Formula	Symmetry	Case	Functional	Remark	Result
monoclinic Ni3Ta	-	r2SCAN-relaxed structure, a < b < c	HSE06 + Boltzmann transport with a constant relaxation time	the same calculation in r2SCAN missed its lab check on Hall coefficients for a constant mean free path; the mean Hall coefficient's sign depends on the scattering that is assumed; so anisotropic that a polycrystal's value can lie far from the mean	direction-averaged ordinary low-field Hall coefficient R_H at 295 K (negative for electrons) 4.72 ×10⁻¹⁰ m³/C
unsupported 8-cation-layer (101) slab cleaved from ferroelectric o-ZrO2 (Pca21)	-	polar axis c, in-plane lattice relaxed, with areas as cut, with 1 × (OH⁻ added on the positive face and H⁺ added on the negative face) per 37 Å² cell	HSE06 on r2SCAN+rVV10 geometries	not checked against measurements	surface energy γ (mean of both faces, relative to the crystal and free H2O at 0 K) 1.1 J m⁻²; energy measured from the monoclinic (P21/c) bulk and a reservoir of free H2O at 0 K 371.9 meV per cation; bulk energy difference ΔE, parent phase minus monoclinic (P21/c) phase 62.7 meV per cation
Ta substituting for Al at the Σ5 (310)[001] symmetric tilt grain boundary in NiAl with the CsCl structure	-	most stable site, solute coverage of 1 atom per 0.78 nm²	DFT-r2SCAN	-	minimum Ta-Ni distance from the solute 2.47 Å; minimum Ta-Al distance from the solute 2.87 Å; volume of the Voronoi polyhedron around the Ta solute 13.3 Å3
bare (010) surface of NiSi (space group Pnma, b < a and b < c)	-	Cl atom (bonded to Si of the surface) of reacted TiCl4 (split into Cl3Ti (on Ni and Si) and Cl (on Si)), adsorbate coverage of 0.89 per nm²	RPBE ΔSCF on r2SCAN+rVV10 geometries	not checked against measurements; the thin slab distorts; the surface is metastable, as it has a lower form; other products may be lower	Cl 2p3/2 CLS vs. Ti-bonded Cl in gas-phase TiCl4 (WF of the adsorbate-free surface added) -2.97 eV
the gas-phase dissociation MnO(OH)2 → Mn(OH)2 + O	-	-	CCSD(T)//ωB97X-D3(BJ)	not checked against measurements; some of this molecule's thresholds have a large triples correction; spin-contaminated	energy required to break the bond at T = 0 K 3.07 eV
PSG with a cation fraction P/(P + Si) of 1/9 (model Si32P4O74)	-	reaction P-O + HCl → P-Cl + H-O of one molecule with one P-O bond, single representative site, bond length 1.57 Å, bond angle 122° at the leaving O, nearest neighbors 4 O for the attacked P and 1 P and 1 Si for the leaving O	transition-state theory on r2SCAN+rVV10	not checked against measurements; the glass is a bond-switching model; may be several orders of magnitude too high; no tunnelling or back reaction	log₁₀ k (k in s⁻¹, from the reactant complex, 25 °C) -33.0; log10 of the number of reactions per bond per second at 25 °C when equilibrated with the gas at 1 bar -33.1
amorphous GaZnO_x (Ga/Zn = 2/1)	-	O atom (neighbours Ga at 1.90 Å (which has 4 O), Ga at 1.90 Å (4 O), Ga at 1.95 Å (3 O); 2.99 Å from the defect) at an O vacancy (charge +1; the missing O was bonded to 2 Ga and 1 Zn; nearest metals Ga at 1.5 Å, Zn at 2.3 Å, Ga at 2.4 Å, Ga at 3.0 Å and Ga at 3.1 Å)	LAK on r2SCAN geometries	not checked against measurements; a learned potential made the glass; this form is never the stable one in HSE06	Fermi contact coupling A_iso of ¹⁷O -78.1 MHz; smallest-magnitude principal component of the oxygen-17 hyperfine interaction -68.2 MHz; ¹⁷O hyperfine principal value (intermediate in magnitude) -68.3 MHz; principal value of A(¹⁷O) with the largest magnitude -97.9 MHz
rhombohedral GaInO4Zn	R3m	selenium substituting for oxygen, ordered cell, site: O, coordination: 1 Ga + 3 Zn, charge: 0, defect conc.: 1E+20 cm-3, temp.: 300 K, relaxation-time approx.	HSE06 (partly with r2SCAN force constants) + T-matrix and Boltzmann transport	the same calculation in r2SCAN missed its lab check; the real, disordered material conducts heat much less well	phonon frequency at 50% cumulative lattice thermal conductivity 1.4 THz; phonon mean free path ℓ at which the normalised accumulated κ is 50% 230 nm
gas-phase reaction of WF6 with CH3CH(CH3)OH to form W(CH3CH(CH3)O)F5 by proton transfer and HF elimination	-	-	PBE0-D3(BJ)//ωB97X-D3(BJ)	the same calculation in ωB97M-V missed its lab check on activation energies	ΔH‡(298 K) relative to separated reactants on the singlet surface 46.5 kJ/mol
Ni-substituted m-phase HfO2 (P21/c) with a Ni cation fraction of 6.25% and a compensating O-vacancy fraction of 3.12%	-	unstressed, disorder represented by a single Hf30Ni2O62 quasirandom cell	HSE06 on r2SCAN+rVV10 geometries	not checked against measurements	energy above the polar orthorhombic phase (Pca2_1) -70.5 meV per formula unit
Al2MgO4 spinel	-	chlorine interstitial defect	G0W0 from r2SCAN + r2SCAN relaxation energies	a lower state may be missing; not converged with the cell's size; the carriers may be the host's own; a charge may not be stable; the host's gap may be too narrow; not checked against measurements	ε(+2/+1) − E_v 0.72 eV
a-Ta2N	-	non-spin-polarized	PBEsol on rescaled r2SCAN cells	not checked against measurements; a learned potential made the glass	ρ_m 15.10 g/cc
(110)-oriented 180° domain wall in tetragonal PbTiO3	-	-	LDA on r2SCAN+rVV10 geometries	not checked against measurements	wall energy 192.8 mJ/m²
β-Si3N4(0001) with 6.0 NH2 and 6.0 NH per nm²	-	reaction N-H* + SiH2I2 → N-SiH2I* + HI (first ligand exchange), 1.50 nm² cell	RPBE//r2SCAN+rVV10	r2SCAN+rVV10 missed its lab check on barriers	energy barrier measured from the adsorbed state 0.02 eV; transition state energy with respect to the isolated reactants 0.55 eV; barrier for the back reaction of the adsorbed products 0.27 eV; E_a,overall incl. desorption (largest energy increase from any state to a later one) 0.59 eV
the gas-phase dissociation Ir(chd)⁺ → Ir⁺ + chd	-	chd: 1,3-cyclohexadiene	ωB97M-V//ωB97X-D3(BJ)	not checked against measurements; includes a large, rough spin-orbit shift; a ground state's spin is unsure	energy change on dissociation at 0 K 4.97 eV
hexagonal Co	P6_3/mmc	suspended 0.58 nm diameter [0001]-oriented nanowire, 10 atoms per unit cell	DFT-PBEsol	a lower magnetic state may have been missed	N(E_F) 1.56 states/(eV atom)
SiFI* → SiF* + I* on the Si-terminated TaSi2(10-12) surface	-	-	r2SCAN+rVV10//rev-vdW-DF2	the same calculation in rev-vdW-DF2 missed its lab check	activation barrier relative to the adsorbed reactant 0.10 eV
orthorhombic HfSi2	Cmcm	silicon vacancy	RPBE	the same calculation in r2SCAN missed its lab check on diffusion in compounds	migration energy along a 1.36 eV; E_a for diffusion ∥ a, including the formation energy, stoichiometric material at 300 °C 1.93 eV; activation energy for a-axis migration, measured from the lowest-lying metastable configuration on the path 0.71 eV; migration barrier along b 1.63 eV; activation energy Q for diffusion ∥ b, defect formation energy plus migration barrier, stoichiometric compound at 300 °C 2.20 eV; migration barrier along c 0.32 eV
La-doped wurtzite Ga0.75Sc0.25N with La on 12.5% of cation sites	-	unstressed, disorder represented by a single Ga30Sc12La6N48 quasirandom cell	DFT-PBEsol	the same calculation in r2SCAN+rVV10 missed its lab check	ε_∞ perpendicular to c 6.78; out-of-plane optical dielectric constant (parallel to c) 6.98
orthorhombic Al4OSi6Sr10	Immm	r2SCAN-relaxed structure, a < b < c	r2SCAN+SOC	-	⟨v_F⟩ 3.79 ×10⁵ m/s
α-Al2O3	-	gold interstitial defect, total spin moment of 0 μB in the +3 charge state and 1 μB in the +2 charge state, with a metastable structure in the +2 charge state	DD-r2SCAN	the same atoms are lower as another defect	ε(+3/+2) − E_v 3.01 eV; E_c − ε(+3/+2) 7.14 eV
gas-phase dissociative ionization e⁻ + Mo(NMe2)3 → Mo(NMe2)2 + NMe2⁺ + 2 e⁻	-	-	PBE0-D3(BJ)//ωB97X-D3(BJ)	not checked against measurements; a ground state's spin is unsure; the ion is taken intact, though it has a lower isomer	thermochemical threshold at 0 K 11.75 eV
reaction Mo((CH3)3CN)2(N(CH3)2)2* + H* → Mo((CH3)3CN)2(N(CH3)2)* + HN(CH3)2* on Mo(111)	-	-	harmonic transition-state theory on optB88-vdW//rev-vdW-DF2	the same calculation in rev-vdW-DF2 missed its lab check on barriers; only an estimate, as no saddle converged	log10(k_f/s⁻¹) at 200 °C, per site at unit coverages 12.5; log10(k_f/s⁻¹) at 300 °C, per site at unit coverages 12.6; log10(k_f/s⁻¹) at 400 °C, per site at unit coverages 12.6; log10 of the reverse reaction rate per site in s⁻¹ at unit coverages and 300 °C 1.0
3C-CSi	F-43m	iridium substituting for silicon, lowest-energy configuration for each charge state	DFT-r2SCAN	not checked against measurements	Ω_rel at q = 0 6.0 Å3; min. slope of formation energy vs. (001) biaxial tensile strain across orientational variants of the defect, charge 0 -138 meV/%; upper bound over defect orientations of the formation energy change per unit tensile biaxial strain in the (001) plane, defect charge 0 -68 meV/%; strain derivative of the defect formation energy for uniaxial stress along [110] (tensile strain positive), charge state 0, minimum over defect orientations -73 meV/%; strain sensitivity of the defect formation energy under [110] uniaxial tensile stress, signed maximum over orientations (q = 0) -36 meV/%
N_O defect in a-In-Zn-O (In/Zn = 1/3)	-	O site, original bond lengths 2.02 Å (Zn) and 2.11, 2.11, 2.45 Å (In)	HSE06 (relaxed in HSE06)	a learned potential made the glass; not checked against measurements, and a related check on crystals missed; the RPA puts such levels lower in energy; one site in one model	E_c − ε(+1/−1) 0.54 eV
B-O5Ta2	-	palladium interstitial defect, using elemental reference phases for the atomic chemical potentials	DFT-HSE06	a lower state may be missing; a hybrid suits this metal reservoir poorly; not checked against measurements	E_f(q = 0, E_F = E_VBM) 2.63 eV
a-In–Ga–Zn–O with cation ratio In:Ga:Zn = 1:1:2	-	O atom (bonded to 1 In, 1 Ga and 1 Zn; 2.73 Å from the defect) at interstitial H (charge -1; as H on metal; nearest metals Ga at 1.6 Å, Ga at 2.4 Å, In at 2.4 Å, Zn at 2.5 Å and Zn at 3.2 Å)	LAK on r2SCAN geometries	such values missed their lab check; a learned potential made the glass; usually not the lowest form at this charge	¹⁷O C_Q 3.49 MHz
the gas-phase abstraction Ta((CH3)3CN)(N(CH3)2)3 + H → Ta(CH3C(CH2)(CH3)N)(N(CH3)2)3 + H2	-	-	ωB97M-V//ωB97X-D3(BJ)	this method missed its lab check on activation energies	enthalpy barrier at 298 K with respect to the free reactants on the doublet potential energy surface 41.2 kJ/mol
bare GaAs(001)-β2(2×4)	-	reaction Ga(C2H5)3(g) → Ga(C2H5)2* + C2H5* (dissociative adsorption) at the two atoms of one dimer (bare As and bare As), top dimer, 2.55 nm² surface cell	HSE06-D3(BJ)//r2SCAN+rVV10	not checked against measurements	binding energy before reaction (negative if bound) -1.10 eV; reaction energy with the separated reactants as the zero of energy, to the product -1.93 eV
the reaction WOI4* → WOI3* + I* on Si-terminated tetragonal WSi2(112)	-	-	harmonic transition-state theory on r2SCAN+rVV10//rev-vdW-DF2	the same calculation in rev-vdW-DF2 missed its lab check on barriers; the surface itself rearranges	log10 of the rate constant of the forward reaction in s⁻¹ at 200 °C 10.6; log10 of the rate constant of the forward reaction in s⁻¹ at 300 °C 11.0; log10 of the rate constant of the forward reaction in s⁻¹ at 400 °C 11.2; log10 of the reverse reaction rate per site in s⁻¹ at unit coverages and 300 °C 0.8; log₁₀ of the surface reaction probability per collision from the gas phase at 300 °C 0.0
Fe-doped wurtzite AlN with Fe on 4.17% of cation sites	-	fully relaxed, single Al46Fe2N48 SQS, single domain	DFT-HSE06	not checked against measurements	piezoelectric constant e33 1.50 C/m2; piezoelectric constant e31 -0.59 C/m2; piezoelectric constant e15 -0.31 C/m2; effective piezoelectric stress coefficient e31,f of a clamped film -1.04 C/m2
gas-phase reaction Al(CH3CH(CH2)CH3)3 → AlH(CH3CH(CH2)CH3)2 + CH3C(CH2)CH3	-	-	transition-state theory on CCSD(T)//PBE0-D3(BJ) with Lindemann falloff	the same calculation in ωB97M-V missed its lab check on main-group rates	log10 of the first-order rate constant in s⁻¹ at 300 °C under 100 Pa of N2 3.3